Simulation summary

isolated neutral Cd–In diatomic system, lowest electronic state found, unrestricted calculation by scalar-relativistic r2SCAN → N$_α$ − N$_β$ at R = 0.35 Å 3, N$_α$ − N$_β$ at R = 0.4 Å 1, N$_α$ − N$_β$ at R = 0.45 Å 1, N$_α$ − N$_β$ at R = 0.6 Å 1, N$_α$ − N$_β$ at R = 0.7 Å 1, N$_α$ − N$_β$ at R = 0.8 Å 1
pristine Mo(110), reaction CH3S* → CH3* + S* at a full inhibitor layer of methanethiol (bound by MeSH → CH3S* + ½ H2; 7.8 per nm²), cell footprint 1.54 nm² by transition-state theory on rev-vdW-DF2//r2SCAN+rVV10 (remark: r2SCAN+rVV10 missed its lab check on layers' densities and losses) → Arrhenius activation energy in the forward direction at 250 °C 0.60 eV, 250 °C rate constant in the forward direction, as log10(k/s⁻¹) 7.3, log10 of forward reaction events per site per second at 250 °C, disregarding the reverse reaction 7.3
Si0.5Ge0.5(100)-(2×1), with one Cl on each dimer atom, etch step (*Ge)(*Si)SiCl2 + HCl(g) → (*Si)SiCl3 + *GeH (HCl breaking the Si-Ge back bond; once the site has reacted with 1 Cl2), 1.22 nm² cell by HSE06-D3(BJ)//r2SCAN+rVV10 with a ωB97M-V cluster correction (remark: r2SCAN+rVV10 missed its lab check on barriers; a lower path may exist; includes the strain of a crowded layer; one random arrangement of the alloy; other bonds change too) → reverse activation energy 1.54 eV
Zr(NEtMe)4 adsorbed on bare Si(100), with buckled dimers (p(2×2)), molecularly adsorbed at 0.42 per nm² by rev-vdW-DF2//r2SCAN+rVV10 (remark: the same calculation in r2SCAN+rVV10 missed its lab check; partly dissociated, with a bond stretched by over 18%) → adsorption energy E$_{ads}$ (negative = exothermic) -3.85 eV
aqueous Zr(OH)$_2$F-OZr(OH)$_3$ + HF reaction (Zr–O cleavage, ZrO$_2$ cluster model), explicit solvation by 3 further H2O, 1 mol dm⁻³ etchant, mechanism in which the metal first coordinates the new ligand by LC-ωPBE-D3(BJ)/SMD//B3LYP-D4 (remark: this method missed its lab check; the change with temperature is unreliable; another path, with a much lower barrier, may be taken instead; the metal has fewer neighbors than in many solids, so may react far more easily than its film; the metal may hold too few waters; ωB97M-V's barriers on metals are below measured ones; forms with a further bridge, which can be much lower, were left out) → base-10 logarithm of the per-bond Eyring rate in s⁻¹ at 80 °C and an etchant concentration of 1 mol L⁻¹ 7.6
amorphous HfO$_2$ surface bearing 6.7 OH groups per nm², reaction O-[C3H9Si]* + HfCp2Cl2 → O-Hf(C5H5)2Cl* + [C3H9Si]Cl (HfCp2Cl2 = dichlorobis(cyclopentadienyl)hafnium) at a full inhibitor layer of (dimethylamino)trimethylsilane (bound by SiMe3(NMe2) + H* → SiC3H9* + C2H7N; 2.5 per nm²), cell footprint 1.19 nm² by r2SCAN+rVV10 (remark: an unconfirmed saddle; one patch of a glass that a learned potential made) → Bader net atomic charge of the reacting O at the saddle point -1.42 e, Bader net atomic charge of the reacting Si at the saddle point 3.02 e, Bader net atomic charge of the reacting Hf at the saddle point 2.28 e, Bader net atomic charge of the reacting Cl at the saddle point -0.70 e
amorphous InGaZnO_x (In/Ga/Zn molar ratio 1/2/1), Ga atom (bonded to 4 O; 3.73 Å from the defect) at an O vacancy holding one H (charge +1; as H on metal; the missing O was bonded to 3 In and 1 Ga; nearest metals In at 1.9 Å, In at 2.5 Å, In at 2.6 Å, Ga at 2.7 Å and Zn at 3.0 Å) by r²SCAN (remark: such values missed their lab check; a learned potential made the glass; includes a lasting rearrangement of the glass) → ⁷¹Ga QCC (C_Q) 20.2 MHz, η$_Q$ 0.44
fluorine incorporated in place of oxygen in an amorphous In-Ga-O network (In-to-Ga ratio of 3 to 1), at the oxygen site with four indium nearest neighbours at 2.15, 2.16, 2.17 and 2.21 Å prior to defect formation by HSE06 (remark: a learned potential made the glass; not checked against measurements; one site in one model; in a larger cell the conduction band may take its electrons) → (+/-) charge transition level below the CBM -0.75 eV
aqueous cleavage of the Si-O bond of Si(CH3)3-OSi(OH)3 (a cluster model of a silylated oxide or low-k film) by HF with H3O⁺, direct reaction with 1 M pre-associated etchant without forming an adduct, 3 extra explicit solvent waters by ωB97M-V/C-PCM//B3LYP-D4 (remark: this method missed its lab check) → ΔG‡ at 25 °C (maximum rise in G from the reactants or any prior minimum) 96.1 kJ mol⁻¹, log10 k (Eyring, per bond, k in s⁻¹, 25 °C, 1 M preassociated etchant) -4.0
beta-silicon nitride (P6$_3$/m, No. 176), Si-site Ir (IrSi), total magnetic moment 0 μB for q = -3 and 1 μB for q = -4 by HISS (remark: an unsure charge correction) → total mass-weighted distortion ΔQ (-3/-4) 4.34 amu^½ Å, maximum ionic displacement between the -3 and -4 charge states 0.26 Å
GeF$_3$(NH$_2$)⁺ → GeF$_2$(NH$_2$)⁺ + F (gas phase) by ωB97M-V//ωB97X-D3(BJ) (remark: not checked against measurements) → ΔE$_{diss}$(0 K) 3.02 eV
the gas-phase dissociation Zr(CF3)Cl3 → ZrCl3 + CF3 by B2GP-PLYP-D3(BJ)//ωB97X-D3(BJ) (remark: not checked against measurements) → ΔE$_{diss}$(0 K) 2.78 eV
RuO* on N-precovered Ru(0001), 5.9 N nm⁻², 1.02 nm² of surface per periodic cell by RPBE//rev-vdW-DF2 (remark: the same calculation in rev-vdW-DF2 missed its lab check on clean surfaces) → ΔE$_f$ (vs. Ru(s), H$_2$O(g), H$_2$(g)) 1.41 eV, adsorption energy relative to that on the clean surface (positive = destabilized) 0.20 eV
the reaction CNH* → CN* + H* on Al/Ir-terminated IrAl(110) by RPBE//rev-vdW-DF2 → forward activation barrier from the adsorbed reactant 1.10 eV
polar orthorhombic (Pca21) ZrO2 with Gd on 6.25% of the cation sites, Ge on 3.12% of the cation sites and compensating vacancies on 1.56% of the O sites, stress-free, one quasi-random Zr29Gd2GeO63 cell, single domain, axis 1 the long one and 3 along the polarization as counted from fluorite by LDA (remark: not checked against measurements) → 31 component of the piezoelectric stress tensor e -0.73 C m⁻², 32 component of the piezoelectric stress tensor e -1.54 C m⁻², 15 component of the piezoelectric stress tensor e 0.05 C m⁻², 24 component of the piezoelectric stress tensor e 0.70 C m⁻²
clean silicon (001) surface with a 2×1 reconstruction, reaction SiH3CH3(g) → SiH2CH3* + H* (dissociative adsorption; SiH2CH3 goes to the P atom and H to the Si atom) at the two atoms of one dimer (bare Si and bare P), cell cross-section 2.36 nm² parallel to the surface by transition-state theory on HSE06-D3(BJ)//r2SCAN+rVV10 (remark: r2SCAN+rVV10 missed its lab check on barriers; its electronic state is in doubt) → log₁₀ of the rate of crossing the barrier from the gas, per free site, in s⁻¹, at p = 1 Torr and T = 400 °C 1.7, log₁₀ of the rate of crossing the barrier from the gas, per free site, in s⁻¹, at p = 1 Torr and T = 600 °C 1.7, log₁₀ of the rate of crossing the barrier from the gas, per free site, in s⁻¹, at p = 1 Torr and T = 800 °C 1.8, log₁₀ of the rate of crossing the barrier from the gas, per free site, in s⁻¹, at p = 1 Torr and T = 1000 °C 1.8, log10 k$_{ads}$→TS (k in s⁻¹) at 400 °C 10.2, log10 k$_{ads}$→TS (k in s⁻¹) at 600 °C 10.6
aqueous WO$_2$(OH)-OWO$_2$OH + NH$_3$ reaction (W–O cleavage, WO$_3$ cluster model), explicit solvation by 3 further H2O, 1 mol dm⁻³ etchant, mechanism in which the metal first coordinates the new ligand by r2SCAN-D4/SMD//B3LYP-D4 (remark: this method missed its lab check; includes the metal's uptake of water; the metal may hold too few waters; forms with a further bridge, which can be much lower, were left out) → G(reactant complex) − G(separated reactants) at 25 °C -71.7 kJ mol⁻¹, activation free energy ΔG‡ from the isolated reactants to TS1 at 25 °C (H transfer with formation of the W-N bond) 5.3 kJ mol⁻¹, Gibbs free energy of the intermediate (bond intact, new non-water ligand on the metal) relative to the separated reactants at 25 °C -56.5 kJ mol⁻¹, ΔG‡(TS2) with respect to the separated reactants for W–O bond scission at 25 °C -10.0 kJ mol⁻¹, relative Gibbs energy of the post-reaction complex (25 °C, separated reactants as zero) -37.8 kJ mol⁻¹
gaseous W(SiH3)Cl4 by ωB97M-V//ωB97X-D3(BJ) → multiplicity of the electronic ground state 2
cassiterite (tin dioxide), Sn-site Mg (MgSn), charge +1, spin 3/2, about Cs symmetry, nucleus: Mg with 6 O at 1.96 to 2.22 Å, part of the defect, 2.18 Å from the atom with the most spin by PBEsol on HSE06 geometries (remark: a lower, rearranged state exists; the ground state is unsure; not a gapped ground state in this method; the isotropic part lacks core polarization) → isotropic HFCC of magnesium-25 1.41 MHz, b(²⁵Mg) = (A∥ − a)/2 0.02 MHz
clean α-Al$_2$O$_3$(0001), C atom (in C3H9Si; bonded to 3 H and Si; one of 3 alike) of the adsorbed product of the step SiMe3(NMe2) → SiMe3* + NMe2*, adsorbed at a surface density of 0.73 × 10¹⁴ per cm² by HSE06 ΔSCF on r2SCAN+rVV10 geometries (remark: not checked against measurements; the product may have lower forms) → C 1s BE shift referenced to C attached to 3 H and one Si in TMSDMA vapor -1.55 eV
non-crystalline Ga-Zn oxide of metal composition Ga:Zn = 5:1, Ga atom (bonded to 5 O; 3.97 Å from the defect) at an O vacancy (charge 0; the missing O was bonded to 2 Ga and 2 Zn; nearest metals Ga at 1.5 Å, Ga at 1.7 Å, Zn at 2.5 Å, Zn at 2.6 Å and Ga at 3.3 Å) by HSE06 on r2SCAN geometries (remark: such values missed their lab check; a learned potential made the glass) → ⁷¹Ga QCC (C_Q) 10.8 MHz
IrO + O⁺ + 2e⁻ channel in the electron ionization of gas-phase IrO$_2$ by PBE0-D3(BJ)//ωB97X-D3(BJ) (remark: not checked against measurements; includes a large, rough spin-orbit shift; a ground state's spin is unsure) → thermochemical reaction threshold ΔE(0 K) 19.10 eV
amorphous InGaZnO$_4$ with a low mass density of 4.75 g cm⁻³, Zn atom (bonded to 4 O; 3.82 Å from the defect) at an O vacancy (charge +2; the missing O was bonded to 2 In, 1 Ga and 1 Zn; nearest metals Ga at 2.1 Å, In at 2.2 Å, In at 2.7 Å, Zn at 2.9 Å and Ga at 3.1 Å) by LAK on r2SCAN geometries (remark: such values missed their lab check; a learned potential made the glass; includes a lasting rearrangement of the glass; the sign means little, as η is near 1) → nuclear quadrupole coupling constant C_Q of ⁶⁷Zn 30.3 MHz
F substituting for one Si atom at a depth of 4.5 Å in Si-terminated IrSi(011), axis convention b < a < c by rev-vdW-DF2 → Δz of F from the topmost clean-surface atoms (positive outward) -4.39 Å, F offset from the lattice site 0.49 Å, d$_{min}$(F–Ir) 2.18 Å, Bader charge of the fluorine atom -0.67 e, maximum displacement of the host atoms 0.24 Å